Calculated properties

At the MACE-MPA-0+D3(BJ) (machine-learned potential) level, Te2Se (P63mc) (-1.5% uniaxial strain along [0001]) (remark: doubtful: it relaxed to a cell whose proportions differ from the given one's by over 8%) shows an energy relative to the unstrained cell of 0.414 meV/atom and a uniaxial stress, positive in tension of -0.301 GPa.
According to PET-OMat-S (machine-learned potential), Al$_8$Rh$_5$Ir (P2/m, #10) (ε$_{biax}$ = -0.75% in the (001) plane) has an energy relative to the unstrained cell of 1.244 meV/atom and a mean in-plane stress, positive in tension of -1.830 GPa.
At the r²SCAN+D3(BJ) level, Ga$_8$Se$_5$S$_3$ (P3m1, #156) (ε$_{biax}$ = +2% in the (0001) plane, all other strains zero) shows an energy relative to the unstrained cell of 7.486 meV/atom and a mean in-plane stress, positive in tension of 2.546 GPa.
According to PET-OMAD-S (machine-learned potential), Ag$_3$Ni$_2$Y$_3$ (P$\bar{6}$2m, #189) (ε$_{biax}$ = -1% in the (0001) plane) has an energy relative to the unstrained cell of 1.263 meV/atom and a mean in-plane stress, positive in tension of -1.052 GPa.
At the r2SCAN meta-GGA level, PX-phase TiPbO$_3$ (ε_[001] = -3.6%, uniaxial) shows an energy relative to the unstrained cell of 10.02 meV/atom and a uniaxial stress, positive in tension of -5.875 GPa.
At the EAM (force field) level, Ag$_5$Pt$_3$ (Cmmm, #65) (under +6.75% shear between [100] and [010]) shows an energy relative to the unstrained cell of 11.94 meV/atom and a shear stress of 3.719 GPa.
At the DFT (PBEsol) level, chalcopyrite-type CuPN$_2$ (ε$_{biax}$ = -0.8% in the (100) plane) shows an energy relative to the unstrained cell of 1.472 meV/atom and a mean in-plane stress, positive in tension of -2.571 GPa.
According to EAM (force field), Ni$_2$Pt$_2$CoFe$_3$ (Pmmm, #47) (ε_[100] = -1.5%, uniaxial) has an energy relative to the unstrained cell of 0.487 meV/atom and a uniaxial stress, positive in tension of -0.856 GPa.
At the PET-OMAD-S+D3(BJ) (machine-learned potential) level, C$_6$H$_8$N$_{10}$O$_{10}$ (P$\bar{1}$, #2) (ε$_{biax}$ = +1% in the (001) plane) shows an energy relative to the unstrained cell of 0.253 meV/atom and a mean in-plane stress, positive in tension of 0.352 GPa.
According to MEAM (force field), Al$_3$Co$_2$ (P$\bar{3}$m1, #164) (ε$_{biax}$ = +2% in the (11$\bar{2}$0) plane, all other strains zero) has an energy relative to the unstrained cell of 9.936 meV/atom and a mean in-plane stress, positive in tension of 5.512 GPa.
At the r2SCAN meta-GGA level, La2Mo4O15 (P21/c) (-0.5% biaxial strain in the (001) plane) shows an energy relative to the unstrained cell of 0.226 meV/atom and a mean in-plane stress, positive in tension of -0.465 GPa.
According to r2SCAN meta-GGA, In$_5$Cu$_2$Ag (Cm, #8) (ε$_{biax}$ = -2.4% in the (001) plane) (remark: doubtful) has an energy relative to the unstrained cell of 4.559 meV/atom.
At the r2SCAN meta-GGA level, InCd$_2$SbO$_6$ (R3, #146) (ε_[0001] = +2.25%, uniaxial) shows an energy relative to the unstrained cell of 2.604 meV/atom and a uniaxial stress, positive in tension of 3.198 GPa.
According to DFT-LDA, Ge$_7$Si (Cm, #8) (ε_[100] = +2.25%, uniaxial) has an energy relative to the unstrained cell of 4.789 meV/atom and a uniaxial stress, positive in tension of 3.015 GPa.
At the PET-OMat-S+D3(BJ) (machine-learned potential) level, Hf$_2$N$_2$O (C2/m, #12) (ε$_{biax}$ = -1% in the (001) plane) shows an energy relative to the unstrained cell of 3.194 meV/atom and a mean in-plane stress, positive in tension of -4.365 GPa.
According to r²SCAN+D3(BJ), W2SSe2Te (P3m1) (-0.8% biaxial strain in the (0001) plane) has an energy relative to the unstrained cell of 2.032 meV/atom and a mean in-plane stress, positive in tension of -1.917 GPa.
According to optPBE-vdW, Sn$_4$SiCGe$_4$ (P1, #1) (ε$_{biax}$ = -1% in the (001) plane) has an energy relative to the unstrained cell of 1.945 meV/atom and a mean in-plane stress, positive in tension of -1.190 GPa.
At the PET-OMAD-S (machine-learned potential) level, Ga$_5$In$_2$P$_6$Sb (R3m, #160) (ε$_{biax}$ = +1.5% in the (0001) plane) shows an energy relative to the unstrained cell of 4.363 meV/atom and a mean in-plane stress, positive in tension of 2.030 GPa.
According to DFT (PBEsol), SnAl$_2$SrBa$_2$O$_9$ (P$\bar{3}$m1, #164) (ε$_{biax}$ = +2.25% in the (0001) plane) has an energy relative to the unstrained cell of 10.54 meV/atom and a mean in-plane stress, positive in tension of 6.335 GPa.
At the rVV10 level, Zr5SSe9 (P3m1) (-3% biaxial strain in the (0001) plane, other dimensions held) (remark: doubtful: two programs disagree under rVV10) shows an energy relative to the unstrained cell of 20.46 meV/atom.
According to GFN1-xTB (tight binding), Ge$_3$Si (P2$_1$/m, #11) (ε$_{biax}$ = -1% in the (001) plane) has an energy relative to the unstrained cell of 2.063 meV/atom and a mean in-plane stress, positive in tension of -1.404 GPa.
At the PET-MAD-S 1.6 (machine-learned potential) level, Al$_3$LaMg$_4$ (P4/mmm, #123) (ε$_{biax}$ = -3% in the (100) plane) shows an energy relative to the unstrained cell of 12.50 meV/atom and a mean in-plane stress, positive in tension of -3.024 GPa.
At the vdW-DF-cx level, rocksalt SnTe (uniaxial [111] strain of +1.5%, laterally clamped) shows an energy relative to the unstrained cell of 1.246 meV/atom and a uniaxial stress, positive in tension of 0.870 GPa.
According to mBEEF, InRu$_4$Zr$_5$ (P4/mmm, #123) (ε_[100] = +1.2%, uniaxial) has an energy relative to the unstrained cell of 1.993 meV/atom and a uniaxial stress, positive in tension of 3.156 GPa.